Simulation summary

tetragonal Ge1 La2 Ni4 P3 (P$\bar{4}$m2); r2SCAN meta-GGA; ρ (I ∥ a) at 300 K 40 μΩ·cm; c-axis resistivity at 300 K 72 μΩ·cm
tetragonal CsN3 (I4/mcm); r2SCAN meta-GGA; Fröhlich coupling constant α for electrons 6.70; mean LO phonon frequency ω$_{LO}$ 23 meV
cubic caesium magnesium fluoride (Pm$\bar{3}$m), holes; HSE06+SOC; S at carrier concentration 1e+18 cm⁻³ and T = 900 K 866 uV/K; S at carrier concentration 1e+19 cm⁻³ and T = 900 K 668 uV/K; S at carrier concentration 1e+20 cm⁻³ and T = 900 K 470 uV/K; S at carrier concentration 1e+21 cm⁻³ and T = 900 K 274 uV/K
α-BaZn$_{2}$As$_{2}$; r2SCAN meta-GGA; Ba-projected ⟨ω$_{ph}$⟩ 83 cm^-1; Zn-projected ⟨ω$_{ph}$⟩ 134 cm^-1; As-projected ⟨ω$_{ph}$⟩ 153 cm^-1